| crystal | symmetry | case | theory | result |
|---|---|---|---|---|
| tetragonal Sr4Zr3O10 (strontium zirconium oxide) | I4/mmm | +1% uniaxial strain along [110] | PET-MAD-S 1.6 (machine-learned potential) | ΔE vs. the undeformed cell 0.924 meV per atom; uniaxial stress (tension positive) 1.958 GPa |
| orthorhombic Ti2Cr2CN3 | Cmm2 | +1.5% uniaxial strain along [001], other dimensions held | HSE | max. atomic spin moment ms 2.701 μ_B |
| tetragonal AgCuHgGeTe4 | I-4 | +1.6% uniaxial strain along [110], other dimensions held | r²SCAN | ΔE vs. the undeformed cell 1.640 meV per atom; uniaxial stress (tension positive) 1.166 GPa |
| tetragonal Rh5CuGa4 intermetallic | P4/mmm | - | GGA-PBEsol | formation energy per atom -0.60 eV atom⁻¹ |